Calculated properties

crystal  symmetry  system  theory  remark  result
B4 ZnO  -  Li_Zn-Na_Zn pair, charge -1, spin 1/2, about C1 symmetry, nucleus: O with 1 Li at 1.93 Å and 3 Zn at 1.93 to 1.95 Å, 2.92 Å from the atom with the most spin  hybrid DFT (HSE06)  -  ¹⁷O principal hyperfine coupling constant (smallest in magnitude) -0.38 MHz; ¹⁷O principal hyperfine coupling constant (middle by magnitude) -0.60 MHz; ¹⁷O A-tensor eigenvalue of largest magnitude -27.9 MHz; core correction A1c to the ¹⁷O Fermi-contact hyperfine coupling 7.68 MHz
α-cristobalite SiO2(101) at a hydroxyl coverage of 4.9 nm⁻² (one OH per silanol Si)  -  reaction O-SiH2I* + OH → O-SiHI* + H2O (hydrogen abstraction by a radical; following O-H* + SiH2I2 → O-SiH2I* + HI; the grafted Si is bonded to one O of the surface), 1.63 nm² supercell  RPBE//r²SCAN+rVV10  not checked against measurements  overall reaction energy ΔE (isolated reactants → isolated products) -1.49 eV; reaction energy at the best site found, after byproduct desorption and relative to the separated reactants -1.51 eV; energy of reaction with all products still adsorbed, relative to the isolated reactants -1.70 eV; energy change on desorption of the product molecule (adsorbed → gas) 0.22 eV
Ni at the coincidence boundary between Mo (110) and hexagonal wurtzite AlN (000-1) terminated by N  -  one solute atom per 0.84 nm², with AlN strained 1.4% and -0.6% to fit a 6:5 surface-cell match at 19.5° rotation  DFT (r2SCAN)  this method missed its lab check; an idealized interface, with no sites tried inside the AlN  change in ideal work of separation per segregant atom, Rice-Wang thermodynamic model, segregant on the Mo fracture surface (negative if embrittling) 0.20 eV; change in work of separation per unit area (solute on the Mo fracture surface) 0.04 J m⁻²
TiB2  P6/mmm  Pt_Ti, chemical potentials bounded by the elemental phases or spontaneous vacancy formation, competing compounds not considered  RPBE on r²SCAN geometries  not checked against measurements; may not be converged with the cell's size  Pt impurity formation energy in the Ti-rich limit, referenced to bulk Pt 5.66 eV; Pt impurity formation energy in the B-rich limit, referenced to bulk Pt 2.55 eV
a-Al2O3/a-InGaZnO4 stack  -  added F atom (bonded to 1 Al at 1.73 Å and 1 In at 2.30 Å with an angle of 117°; 2.3 Å into the amorphous Al2O3 from the interface) at an O vacancy with added F (charge +1; 2.3 Å into the amorphous Al2O3 from the interface) in a stack  PBEsol ΔSCF on HSE06 geometries  atoms' shifts narrowly missed their lab check; one small model of the interface  core-level F 1s binding energy (on a scale that puts the mean O 1s line of the amorphous Al2O3 at 531 eV, calibrated to one measured line of each element) 685.82 eV
amorphous Ga-Zn mixed oxide with a molar Ga-to-Zn ratio of 1:5  -  O atom (bonded to 1 Ga and 3 Zn; 2.88 Å from the defect) at an O vacancy holding two H (charge 0; as two H on metals; the missing O was bonded to 1 Ga and 3 Zn; nearest metals Ga at 1.8 Å, Zn at 2.0 Å, Zn at 2.7 Å, Zn at 2.8 Å and Zn at 3.1 Å)  HSE06 on r²SCAN geometries  such values missed their lab check; a learned potential made the glass  oxygen-17 quadrupolar coupling C_Q -1.68 MHz
reaction Mo(CH2CHCH2)Cp(CO)* → Mo(CH2CHCH2)(CO)* + (Cp)* on Mo(111)  -  -  harmonic transition-state theory on RPBE//rev-vdW-DF2  an adsorbate's ring lies on the surface, and has nearly left its metal; DFT didn't follow the whole path  log10 of the forward rate coefficient in s⁻¹ at 200 °C 10.2; log10 of the forward rate coefficient in s⁻¹ at 300 °C 10.8; log10 of the forward rate coefficient in s⁻¹ at 400 °C 11.3
gaseous nBuNH2  -  name: butylamine  G0W0@ωB97X-D3(BJ)//ωB97X-D3(BJ)  -  negative of the energy of occupied level 1 relative to vacuum, counted from the highest, degenerate levels grouped 9.5 eV; negative of the energy of occupied level 2 relative to vacuum, counted from the highest, degenerate levels grouped 12.0 eV; negative of the energy of occupied level 3 relative to vacuum, counted from the highest, degenerate levels grouped 12.2 eV; negative of the energy of occupied level 4 relative to vacuum, counted from the highest, degenerate levels grouped 12.7 eV; negative of the energy of occupied level 5 relative to vacuum, counted from the highest, degenerate levels grouped 12.7 eV; negative of the energy of occupied level 6 relative to vacuum, counted from the highest, degenerate levels grouped 13.5 eV
Si0.5Ge0.5(100)-(2×1):H surface with one H bonded to each dimer atom  -  recoil ejection of GeH from the surface, one run with GeH recoiling as a unit at an initial 9.832 eV along the outward normal, bound to the surface by 3 Ge–Si bonds, its Ge starting 1.49 Å below the uppermost atom, 1.22 nm² supercell at 0 K  r²SCAN molecular dynamics  -  potential energy change at 113.13 fs 6.76 eV; potential energy change at 141.83 fs 7.02 eV; potential energy change at 176.63 fs 7.18 eV
amorphous In-Ga-Zn-O (In:Ga:Zn = 4:1:1)  -  O atom (neighbours Zn at 1.91 Å (which has 4 O), In at 2.06 Å (5 O), In at 2.19 Å (4 O); 3.68 Å from the defect) at an O vacancy holding one H (charge -1; as H on metal; the missing O was bonded to 3 In and 1 Zn; nearest metals In at 1.9 Å, Zn at 2.2 Å, In at 2.3 Å, In at 2.5 Å and Ga at 3.2 Å)  LAK ΔSCF on r²SCAN geometries  not checked against measurements; a learned potential made the glass; it may ionize in a larger cell; metals trap two of the electrons, and in HSE06 such forms are almost never as stable as charge +1; without the cell's charged background, about 0.2 eV higher per unit of positive charge  O 1s BE shift vs. mean O BE of the defect-free film -0.96 eV
gas-phase reaction Ru(Me-amd)2 + H2O → Ru(OH)(Me-amd) + HMe-amd  -  Me-amd: N,N'-dimethylacetamidinato  transition-state theory on PBE0-D3(BJ)  not checked against measurements; the saddle lies below the separated products; the barrier from the reactants' complex may be much higher  log10(k′/s⁻¹), with k′ the pseudo-first-order rate constant at 100 Pa co-reactant and 300 °C -2.0; log10(k′/s⁻¹), with k′ the pseudo-first-order rate constant at 100 Pa co-reactant and 400 °C -0.2
A-La2O3  -  N_O-Sr_La pair, charge +3, spin 1/2, on the O site with 4 La at a mean 2.39 Å, about C1 symmetry, nucleus: La with 7 O at 2.34 to 2.78 Å, 3.78 Å from the atom with the most spin, mean of 2 alike  PBEsol on HSE06 geometries  -  ∫(ρ↑ − ρ↓) dV over the atom's Voronoi cell 0.007 electrons
intermediate in the aqueous cleavage of the Si-H bond of Si(GeH3)3-H (a cluster model of SiGe) by HF2⁻ with NH4⁺  -  3 further explicit waters, etchant at 1 mol/L, its parts already together, associative path; at this point: adduct  ωB97M-V/SMD//B3LYP-D4  -  Si(central)–H(leaving) Wiberg index 0.90; partial charge on the central Si from IAO population analysis 0.48 e; IAO atomic charge on the departing H atom -0.15 e; Si-F WBO (newly formed bond) 0.29
solid Hg(SiMe3)2  -  molecular crystal, space group Ccce, 4 formula units per primitive cell  rev-vdW-DF2  -  mean r(Hg–Si) 2.528 Å; shortest intermolecular H···H distance 2.26 Å; shortest intermolecular C···H distance 3.05 Å; shortest intermolecular Si···H distance 3.51 Å; shortest intermolecular Hg···Hg distance 3.07 Å
4H-SiC  -  N_C-Si_C pair, 4H polytype, charge 0, spin 1/2, on the hexagonal site of C and the quasi-cubic site of C, about Cs symmetry, nucleus: Si with 2 C at 1.87 Å, 1 N at 1.91 Å and 1 Si at 2.17 Å, with the most spin  DD-PBE0 on HSE06 geometries  this charge is never the stable one; the isotropic part lacks core polarization  isotropic hyperfine constant a(²⁹Si) -101 MHz; ²⁹Si anisotropic hyperfine parameter b (with A∥ = a + 2b) -15.1 MHz
TiTaN2  I4_1/amd  H bound to the N vacancy  DFT (r2SCAN)  not checked against measurements; the real crystal is probably full of vacancies, unlike this ideal one  base-10 logarithm of the number of vacancies per host atom needed to bind half of the hydrogen atoms at 100 °C -32.6; base-10 logarithm of the number of vacancies per host atom needed to bind half of the hydrogen atoms at 400 °C -18.2; base-10 logarithm of the number of vacancies per host atom needed to bind half of the hydrogen atoms at 800 °C -11.6